G0W0@ωB97X-D3(BJ)//ωB97X-D3(BJ) run on gaseous ZrCl2(OMe)2, name: dichlorodimethoxozirconium (remark: not checked against measurements) finished: ionization energy of occupied level 1, counted from the highest, degenerate levels grouped = 11.1 eV, ionization energy of occupied level 2, counted from the highest, degenerate levels grouped = 11.1 eV, ionization energy of occupied level 3, counted from the highest, degenerate levels grouped = 11.6 eV, ionization energy of occupied level 4, counted from the highest, degenerate levels grouped = 11.8 eV, ionization energy of occupied level 5, counted from the highest, degenerate levels grouped = 12.2 eV, ionization energy of occupied level 6, counted from the highest, degenerate levels grouped = 12.5 eV
G0W0@ωB97X-D3(BJ)//ωB97X-D3(BJ) run on gaseous MnBr, name: manganese monobromide (remark: not checked against measurements) finished: ionization energy of occupied level 1, counted from the highest, degenerate levels grouped = 7.9 eV, ionization energy of occupied level 2, counted from the highest, degenerate levels grouped = 10.2 eV, ionization energy of occupied level 3, counted from the highest, degenerate levels grouped = 10.2 eV, ionization energy of occupied level 4, counted from the highest, degenerate levels grouped = 11.4 eV, ionization energy of occupied level 5, counted from the highest, degenerate levels grouped = 11.5 eV, ionization energy of occupied level 6, counted from the highest, degenerate levels grouped = 14.3 eV
G0W0@ωB97X-D3(BJ)//ωB97X-D3(BJ) run on gaseous Mo(CO)(PF3), name: carbonyl(trifluorophosphine)molybdenum (remark: not checked against measurements; a ground state's spin is unsure) finished: ionization energy of occupied level 1, counted from the highest, degenerate levels grouped = 7.3 eV, ionization energy of occupied level 2, counted from the highest, degenerate levels grouped = 7.7 eV, ionization energy of occupied level 3, counted from the highest, degenerate levels grouped = 8.0 eV, ionization energy of occupied level 4, counted from the highest, degenerate levels grouped = 8.2 eV, ionization energy of occupied level 5, counted from the highest, degenerate levels grouped = 8.5 eV, ionization energy of occupied level 6, counted from the highest, degenerate levels grouped = 12.4 eV
G0W0@ωB97X-D3(BJ)//ωB97X-D3(BJ) run on gaseous TiOF, name: fluorooxotitanium (remark: not checked against measurements) finished: ionization energy of occupied level 1, counted from the highest, degenerate levels grouped = 8.3 eV, ionization energy of occupied level 2, counted from the highest, degenerate levels grouped = 11.2 eV, ionization energy of occupied level 3, counted from the highest, degenerate levels grouped = 11.5 eV, ionization energy of occupied level 4, counted from the highest, degenerate levels grouped = 13.7 eV, ionization energy of occupied level 5, counted from the highest, degenerate levels grouped = 14.3 eV, ionization energy of occupied level 6, counted from the highest, degenerate levels grouped = 26.5 eV
G0W0@ωB97X-D3(BJ)//ωB97X-D3(BJ) run on gaseous Hf(NH2)2(NMe2)2, name: diamidobis(dimethylamido)hafnium (remark: not checked against measurements) finished: ionization energy of occupied level 1, counted from the highest, degenerate levels grouped = 8.1 eV, ionization energy of occupied level 2, counted from the highest, degenerate levels grouped = 8.3 eV, ionization energy of occupied level 3, counted from the highest, degenerate levels grouped = 8.9 eV, ionization energy of occupied level 4, counted from the highest, degenerate levels grouped = 9.4 eV, ionization energy of occupied level 5, counted from the highest, degenerate levels grouped = 11.0 eV, ionization energy of occupied level 6, counted from the highest, degenerate levels grouped = 12.2 eV
G0W0@ωB97X-D3(BJ)//ωB97X-D3(BJ) run on gaseous TiCl3(NSi2H6), name: trichloro(disilylamido)titanium (remark: not checked against measurements) finished: ionization energy of occupied level 1, counted from the highest, degenerate levels grouped = 10.7 eV, ionization energy of occupied level 2, counted from the highest, degenerate levels grouped = 11.5 eV, ionization energy of occupied level 3, counted from the highest, degenerate levels grouped = 11.8 eV, ionization energy of occupied level 4, counted from the highest, degenerate levels grouped = 12.1 eV, ionization energy of occupied level 5, counted from the highest, degenerate levels grouped = 12.1 eV, ionization energy of occupied level 6, counted from the highest, degenerate levels grouped = 12.6 eV
G0W0@ωB97X-D3(BJ)//ωB97X-D3(BJ) run on gaseous TaCl4I, name: tetrachloroiodotantalum (remark: not checked against measurements) finished: ionization energy of occupied level 1, counted from the highest, degenerate levels grouped = 10.1 eV, ionization energy of occupied level 2, counted from the highest, degenerate levels grouped = 10.6 eV, ionization energy of occupied level 3, counted from the highest, degenerate levels grouped = 11.3 eV, ionization energy of occupied level 4, counted from the highest, degenerate levels grouped = 11.4 eV, ionization energy of occupied level 5, counted from the highest, degenerate levels grouped = 11.8 eV, ionization energy of occupied level 6, counted from the highest, degenerate levels grouped = 12.6 eV
G0W0@ωB97X-D3(BJ)//ωB97X-D3(BJ) run on gaseous SeO(OH)2, name: dihydroxooxoselenium finished: ionization energy of occupied level 1, counted from the highest, degenerate levels grouped = 11.1 eV, ionization energy of occupied level 2, counted from the highest, degenerate levels grouped = 11.5 eV, ionization energy of occupied level 3, counted from the highest, degenerate levels grouped = 12.7 eV, ionization energy of occupied level 4, counted from the highest, degenerate levels grouped = 13.2 eV, ionization energy of occupied level 5, counted from the highest, degenerate levels grouped = 13.5 eV, ionization energy of occupied level 6, counted from the highest, degenerate levels grouped = 15.4 eV
G0W0@ωB97X-D3(BJ)//ωB97X-D3(BJ) run on gaseous BH(OMe)2, name: dimethoxyborane finished: ionization energy of occupied level 1, counted from the highest, degenerate levels grouped = 11.1 eV, ionization energy of occupied level 2, counted from the highest, degenerate levels grouped = 11.8 eV, ionization energy of occupied level 3, counted from the highest, degenerate levels grouped = 12.3 eV, ionization energy of occupied level 4, counted from the highest, degenerate levels grouped = 12.4 eV, ionization energy of occupied level 5, counted from the highest, degenerate levels grouped = 13.7 eV, ionization energy of occupied level 6, counted from the highest, degenerate levels grouped = 15.2 eV
G0W0@ωB97X-D3(BJ)//ωB97X-D3(BJ) run on gaseous TaEt, name: ethyltantalum (remark: not checked against measurements) finished: ionization energy of occupied level 1, counted from the highest, degenerate levels grouped = 6.4 eV, ionization energy of occupied level 2, counted from the highest, degenerate levels grouped = 7.0 eV, ionization energy of occupied level 3, counted from the highest, degenerate levels grouped = 7.5 eV, ionization energy of occupied level 4, counted from the highest, degenerate levels grouped = 9.9 eV, ionization energy of occupied level 5, counted from the highest, degenerate levels grouped = 12.7 eV, ionization energy of occupied level 6, counted from the highest, degenerate levels grouped = 13.1 eV
G0W0@ωB97X-D3(BJ)//ωB97X-D3(BJ) run on gaseous SnFBr, name: bromofluorotin finished: ionization energy of occupied level 1, counted from the highest, degenerate levels grouped = 10.3 eV
G0W0@ωB97X-D3(BJ)//ωB97X-D3(BJ) run on gaseous ZrCl4(NCMe), name: (acetonitrile)tetrachlorozirconium (remark: not checked against measurements) finished: ionization energy of occupied level 1, counted from the highest, degenerate levels grouped = 11.0 eV, ionization energy of occupied level 2, counted from the highest, degenerate levels grouped = 11.4 eV, ionization energy of occupied level 3, counted from the highest, degenerate levels grouped = 11.4 eV, ionization energy of occupied level 4, counted from the highest, degenerate levels grouped = 11.8 eV, ionization energy of occupied level 5, counted from the highest, degenerate levels grouped = 12.2 eV, ionization energy of occupied level 6, counted from the highest, degenerate levels grouped = 12.4 eV
G0W0@ωB97X-D3(BJ)//ωB97X-D3(BJ) run on gaseous Mo(OH)2, name: dihydroxomolybdenum (remark: not checked against measurements) finished: ionization energy of occupied level 1, counted from the highest, degenerate levels grouped = 8.0 eV, ionization energy of occupied level 2, counted from the highest, degenerate levels grouped = 8.1 eV, ionization energy of occupied level 3, counted from the highest, degenerate levels grouped = 9.1 eV, ionization energy of occupied level 4, counted from the highest, degenerate levels grouped = 11.5 eV, ionization energy of occupied level 5, counted from the highest, degenerate levels grouped = 11.8 eV, ionization energy of occupied level 6, counted from the highest, degenerate levels grouped = 12.2 eV
G0W0@ωB97X-D3(BJ)//ωB97X-D3(BJ) run on gaseous GeF4(NMe3), name: tetrafluoro(trimethylamine)germanium finished: ionization energy of occupied level 1, counted from the highest, degenerate levels grouped = 11.9 eV, ionization energy of occupied level 2, counted from the highest, degenerate levels grouped = 13.7 eV, ionization energy of occupied level 3, counted from the highest, degenerate levels grouped = 14.3 eV, ionization energy of occupied level 4, counted from the highest, degenerate levels grouped = 14.3 eV, ionization energy of occupied level 5, counted from the highest, degenerate levels grouped = 14.3 eV, ionization energy of occupied level 6, counted from the highest, degenerate levels grouped = 15.0 eV
G0W0@ωB97X-D3(BJ)//ωB97X-D3(BJ) run on gaseous RhO3, name: rhodium trioxide (remark: not checked against measurements; spin-contaminated) finished: ionization energy of occupied level 1, counted from the highest, degenerate levels grouped = 11.3 eV, ionization energy of occupied level 2, counted from the highest, degenerate levels grouped = 11.4 eV, ionization energy of occupied level 3, counted from the highest, degenerate levels grouped = 12.3 eV, ionization energy of occupied level 4, counted from the highest, degenerate levels grouped = 12.6 eV, ionization energy of occupied level 5, counted from the highest, degenerate levels grouped = 13.0 eV, ionization energy of occupied level 6, counted from the highest, degenerate levels grouped = 13.4 eV
G0W0@ωB97X-D3(BJ)//ωB97X-D3(BJ) run on gaseous SnH3, name: tin trihydride (remark: not checked against measurements) finished: ionization energy of occupied level 1, counted from the highest, degenerate levels grouped = 8.5 eV, ionization energy of occupied level 2, counted from the highest, degenerate levels grouped = 11.7 eV, ionization energy of occupied level 3, counted from the highest, degenerate levels grouped = 12.0 eV, ionization energy of occupied level 4, counted from the highest, degenerate levels grouped = 16.4 eV, ionization energy of occupied level 5, counted from the highest, degenerate levels grouped = 17.1 eV
G0W0@ωB97X-D3(BJ)//ωB97X-D3(BJ) run on gaseous NHSiMe3, name: trimethylsilylaminyl radical (remark: not checked against measurements) finished: ionization energy of occupied level 1, counted from the highest, degenerate levels grouped = 10.0 eV, ionization energy of occupied level 2, counted from the highest, degenerate levels grouped = 10.6 eV, ionization energy of occupied level 3, counted from the highest, degenerate levels grouped = 11.3 eV, ionization energy of occupied level 4, counted from the highest, degenerate levels grouped = 11.5 eV, ionization energy of occupied level 5, counted from the highest, degenerate levels grouped = 12.2 eV, ionization energy of occupied level 6, counted from the highest, degenerate levels grouped = 13.2 eV
G0W0@ωB97X-D3(BJ)//ωB97X-D3(BJ) run on gaseous Si(NMe2)3(OH), name: tris(dimethylamino)(hydroxy)silane finished: ionization energy of occupied level 1, counted from the highest, degenerate levels grouped = 8.3 eV, ionization energy of occupied level 2, counted from the highest, degenerate levels grouped = 8.7 eV, ionization energy of occupied level 3, counted from the highest, degenerate levels grouped = 11.6 eV, ionization energy of occupied level 4, counted from the highest, degenerate levels grouped = 12.2 eV, ionization energy of occupied level 5, counted from the highest, degenerate levels grouped = 12.4 eV, ionization energy of occupied level 6, counted from the highest, degenerate levels grouped = 12.6 eV
G0W0@ωB97X-D3(BJ)//ωB97X-D3(BJ) run on gaseous ZrF(NMe2)2, name: bis(dimethylamido)fluorozirconium (remark: not checked against measurements) finished: ionization energy of occupied level 1, counted from the highest, degenerate levels grouped = 6.0 eV, ionization energy of occupied level 2, counted from the highest, degenerate levels grouped = 8.5 eV, ionization energy of occupied level 3, counted from the highest, degenerate levels grouped = 8.8 eV, ionization energy of occupied level 4, counted from the highest, degenerate levels grouped = 11.1 eV, ionization energy of occupied level 5, counted from the highest, degenerate levels grouped = 11.3 eV, ionization energy of occupied level 6, counted from the highest, degenerate levels grouped = 13.0 eV
G0W0@ωB97X-D3(BJ)//ωB97X-D3(BJ) run on gaseous Ti(iPr)(OMe)3, name: isopropyltrimethoxotitanium (remark: not checked against measurements) finished: ionization energy of occupied level 1, counted from the highest, degenerate levels grouped = 8.4 eV, ionization energy of occupied level 2, counted from the highest, degenerate levels grouped = 10.3 eV, ionization energy of occupied level 3, counted from the highest, degenerate levels grouped = 10.6 eV, ionization energy of occupied level 4, counted from the highest, degenerate levels grouped = 11.1 eV, ionization energy of occupied level 5, counted from the highest, degenerate levels grouped = 11.8 eV, ionization energy of occupied level 6, counted from the highest, degenerate levels grouped = 13.3 eV
G0W0@ωB97X-D3(BJ)//ωB97X-D3(BJ) run on gaseous TiH, name: titanium monohydride (remark: not checked against measurements) finished: ionization energy of occupied level 1, counted from the highest, degenerate levels grouped = 6.5 eV, ionization energy of occupied level 2, counted from the highest, degenerate levels grouped = 7.5 eV, ionization energy of occupied level 3, counted from the highest, degenerate levels grouped = 9.3 eV, ionization energy of occupied level 4, counted from the highest, degenerate levels grouped = 9.7 eV
G0W0@ωB97X-D3(BJ)//ωB97X-D3(BJ) run on gaseous Ta(iPr)Cl4, name: tetrachloro(isopropyl)tantalum (remark: not checked against measurements) finished: ionization energy of occupied level 1, counted from the highest, degenerate levels grouped = 10.2 eV, ionization energy of occupied level 2, counted from the highest, degenerate levels grouped = 11.0 eV, ionization energy of occupied level 3, counted from the highest, degenerate levels grouped = 11.6 eV, ionization energy of occupied level 4, counted from the highest, degenerate levels grouped = 12.1 eV, ionization energy of occupied level 5, counted from the highest, degenerate levels grouped = 12.4 eV, ionization energy of occupied level 6, counted from the highest, degenerate levels grouped = 12.8 eV
G0W0@ωB97X-D3(BJ)//ωB97X-D3(BJ) run on gaseous Zr(NMe2)(OH)2, name: (dimethylamido)dihydroxozirconium (remark: not checked against measurements) finished: ionization energy of occupied level 1, counted from the highest, degenerate levels grouped = 6.0 eV, ionization energy of occupied level 2, counted from the highest, degenerate levels grouped = 8.4 eV, ionization energy of occupied level 3, counted from the highest, degenerate levels grouped = 10.7 eV, ionization energy of occupied level 4, counted from the highest, degenerate levels grouped = 11.4 eV, ionization energy of occupied level 5, counted from the highest, degenerate levels grouped = 11.8 eV, ionization energy of occupied level 6, counted from the highest, degenerate levels grouped = 12.0 eV
G0W0@ωB97X-D3(BJ)//ωB97X-D3(BJ) run on gaseous GeMe(OH)2, name: dihydroxo(methyl)germanium (remark: not checked against measurements) finished: ionization energy of occupied level 1, counted from the highest, degenerate levels grouped = 8.3 eV, ionization energy of occupied level 2, counted from the highest, degenerate levels grouped = 11.3 eV, ionization energy of occupied level 3, counted from the highest, degenerate levels grouped = 11.6 eV, ionization energy of occupied level 4, counted from the highest, degenerate levels grouped = 12.1 eV, ionization energy of occupied level 5, counted from the highest, degenerate levels grouped = 12.7 eV, ionization energy of occupied level 6, counted from the highest, degenerate levels grouped = 13.1 eV
G0W0@ωB97X-D3(BJ)//ωB97X-D3(BJ) run on gaseous Si(NMe2)2(OiPr), name: bis(dimethylamido)(isopropoxo)silicon (remark: not checked against measurements) finished: ionization energy of occupied level 1, counted from the highest, degenerate levels grouped = 7.1 eV, ionization energy of occupied level 2, counted from the highest, degenerate levels grouped = 8.6 eV, ionization energy of occupied level 3, counted from the highest, degenerate levels grouped = 9.2 eV, ionization energy of occupied level 4, counted from the highest, degenerate levels grouped = 10.7 eV, ionization energy of occupied level 5, counted from the highest, degenerate levels grouped = 11.1 eV, ionization energy of occupied level 6, counted from the highest, degenerate levels grouped = 12.2 eV
G0W0@ωB97X-D3(BJ)//ωB97X-D3(BJ) run on gaseous BCl3(OH2), name: aquatrichloroboron finished: ionization energy of occupied level 1, counted from the highest, degenerate levels grouped = 11.0 eV, ionization energy of occupied level 2, counted from the highest, degenerate levels grouped = 11.5 eV, ionization energy of occupied level 3, counted from the highest, degenerate levels grouped = 12.1 eV, ionization energy of occupied level 4, counted from the highest, degenerate levels grouped = 12.4 eV, ionization energy of occupied level 5, counted from the highest, degenerate levels grouped = 14.2 eV, ionization energy of occupied level 6, counted from the highest, degenerate levels grouped = 14.5 eV
G0W0@ωB97X-D3(BJ)//ωB97X-D3(BJ) run on gaseous AlMe3(PMe3), name: trimethyl(trimethylphosphine)aluminium finished: ionization energy of occupied level 1, counted from the highest, degenerate levels grouped = 9.1 eV
G0W0@ωB97X-D3(BJ)//ωB97X-D3(BJ) run on gaseous V(vinyl)4, name: tetravinylvanadium (remark: not checked against measurements) finished: ionization energy of occupied level 1, counted from the highest, degenerate levels grouped = 8.0 eV, ionization energy of occupied level 2, counted from the highest, degenerate levels grouped = 9.6 eV, ionization energy of occupied level 3, counted from the highest, degenerate levels grouped = 9.6 eV, ionization energy of occupied level 4, counted from the highest, degenerate levels grouped = 10.0 eV, ionization energy of occupied level 5, counted from the highest, degenerate levels grouped = 10.2 eV, ionization energy of occupied level 6, counted from the highest, degenerate levels grouped = 10.2 eV
G0W0@ωB97X-D3(BJ)//ωB97X-D3(BJ) run on gaseous AsHMe, name: hydrido(methyl)arsenic (remark: not checked against measurements) finished: ionization energy of occupied level 1, counted from the highest, degenerate levels grouped = 8.7 eV, ionization energy of occupied level 2, counted from the highest, degenerate levels grouped = 10.1 eV, ionization energy of occupied level 3, counted from the highest, degenerate levels grouped = 10.5 eV, ionization energy of occupied level 4, counted from the highest, degenerate levels grouped = 12.1 eV, ionization energy of occupied level 5, counted from the highest, degenerate levels grouped = 12.2 eV, ionization energy of occupied level 6, counted from the highest, degenerate levels grouped = 14.7 eV
G0W0@ωB97X-D3(BJ)//ωB97X-D3(BJ) run on gaseous ZrF(OH)3, name: fluorotrihydroxozirconium (remark: not checked against measurements) finished: ionization energy of occupied level 1, counted from the highest, degenerate levels grouped = 11.6 eV, ionization energy of occupied level 2, counted from the highest, degenerate levels grouped = 12.0 eV, ionization energy of occupied level 3, counted from the highest, degenerate levels grouped = 12.6 eV, ionization energy of occupied level 4, counted from the highest, degenerate levels grouped = 14.2 eV, ionization energy of occupied level 5, counted from the highest, degenerate levels grouped = 14.6 eV, ionization energy of occupied level 6, counted from the highest, degenerate levels grouped = 17.0 eV
G0W0@ωB97X-D3(BJ)//ωB97X-D3(BJ) run on gaseous RhCl(CO), name: carbonylchlororhodium (remark: not checked against measurements; a ground state's spin is unsure) finished: ionization energy of occupied level 1, counted from the highest, degenerate levels grouped = 9.7 eV, ionization energy of occupied level 2, counted from the highest, degenerate levels grouped = 10.0 eV, ionization energy of occupied level 3, counted from the highest, degenerate levels grouped = 10.3 eV, ionization energy of occupied level 4, counted from the highest, degenerate levels grouped = 10.6 eV, ionization energy of occupied level 5, counted from the highest, degenerate levels grouped = 11.6 eV, ionization energy of occupied level 6, counted from the highest, degenerate levels grouped = 11.6 eV
G0W0@ωB97X-D3(BJ)//ωB97X-D3(BJ) run on gaseous CoOCl, name: chlorooxocobalt (remark: not checked against measurements) finished: ionization energy of occupied level 1, counted from the highest, degenerate levels grouped = 11.5 eV, ionization energy of occupied level 2, counted from the highest, degenerate levels grouped = 11.5 eV, ionization energy of occupied level 3, counted from the highest, degenerate levels grouped = 12.3 eV, ionization energy of occupied level 4, counted from the highest, degenerate levels grouped = 12.3 eV, ionization energy of occupied level 5, counted from the highest, degenerate levels grouped = 12.3 eV, ionization energy of occupied level 6, counted from the highest, degenerate levels grouped = 12.7 eV